Compound, Space group, Theory, Bulk modulus [GPa]
SnSiO4, Cmmm, GGA-PBE, 222
TiZrSnSiO8, P-1, rigid-ion Morse (force field), 252
In2AlBP4, Cm, PET-OMat-S (machine-learned potential), 76
Rb2LiFeF6, P-3m1, MACE-MPA-0+D3(BJ) (machine-learned potential), 24
Bh CoPt, P-6m2, GGA-PBEsol, 256
MgZnO2, P-4m2, r²SCAN, 137
GaAlS3, C2/m, GGA-PBEsol, 79
Si5Ge2C, P-42m, GGA-PBEsol, 104